DFT results

Formula	Space group	Theory	Volume [Å³/atom]
La8As3NS3	R-3m	r2SCAN+rVV10	28.0